baddeleyite-type hafnium oxide, Br at the O position (Br_O), charge +3, on the O site with 3 Hf at 2.04 to 2.14 Å, atom: Hf with 6 O at 1.99 to 2.30 Å and 1 Br at 2.55 Å, 2.4 Å from the defect; HSE06 ΔSCF on r²SCAN geometries (remark: such values missed their lab check, which had only other elements; the frozen core may make Hf's shifts 10 to 20% too large); Hf 4f core-level shift relative to the perfect crystal: 0.84 eV
HfO₂ (monoclinic, (001) orientation) on SiO₂ (amorphous), Hf atom (bonded to 7 O at 2.05 to 2.23 Å; 6.3 Å into the monoclinic HfO2 from the interface) in a stack; r²SCAN ΔSCF on HSE06 geometries (remark: atoms' shifts narrowly missed their lab check; one small model of the interface; the frozen core made Hf's shifts 21% too large in test molecules); Hf 4f core-level shift relative to the mean binding energy inside the monoclinic HfO₂: -0.08 eV